Simulation summary

Calculations on the reaction O-H* + Hf(MeCp)2Me2 → O-Hf(MeCp)Me2* + MeCpH (Hf(MeCp)2Me2 = dimethylbis(methylcyclopentadienyl)hafnium) at a full inhibitor layer of (dimethylamino)trimethylsilane (bound by SiMe3(NMe2) + H* → SiC3H9* + C2H7N; 2.5 per nm²), less one molecule per cell, on amorphous HfO2 film surface with an areal OH density of 6.7/nm² (1.19 nm² of surface per supercell) with r²SCAN+rVV10 (remark: one patch of a glass that a learned potential made) yield an atoms-in-molecules (AIM) charge of the reacting Hf atom at the transition state of 2.31 e and an atoms-in-molecules (AIM) charge of the reacting C atom at the transition state of -0.24 e.